IrSi [Pnma, No. 62], C hopping between interstitial positions, highest saddle point for 3D diffusion, C coordinated by 3 Si and 1 Ir, host Si displaced from lattice sites | r²SCAN | shortest C-Si distance 1.79 Å | shortest C-Ir distance 2.01 Å | distance of C from the nearest ideal Si site (a vacated one) 1.09 Å | length of C's hop 0.97 Å
interstitial C at the (113) twin boundary of C54-TiSi₂, 2.79 solute atoms nm⁻², cell setting with a shortest and c longest | r²SCAN | shortest C-Si distance 1.88 Å | shortest C-Ti distance 2.04 Å | Bader charge of the C solute -2.23 e | expansion normal to the boundary, relative to the clean one 0.13 Å
C_Si substitution at the Σ11 (113)[1-10] STGB in CaF2-type CoSi₂, number of solute atoms per unit GB area = 2.13 nm⁻² | r²SCAN | shortest C-Si distance 1.89 Å | shortest C-Co distance 2.12 Å | expansion normal to the boundary, relative to the clean one -0.13 Å
SiC(01-12) [P6₃mc, No. 186], 4H polytype, 16.5 Å slab, relaxed in the 1×1 cell, a cut that shares one atomic plane's atoms between the two sides, with C outermost on both sides, on one of the slab's two faces, for the outermost C atom | r²SCAN (remark: may depend on the slab's thickness) | shortest C-Si distance 1.769 Å | atomic magnetic moment 0.00 μB | shortest C-C distance 1.387 Å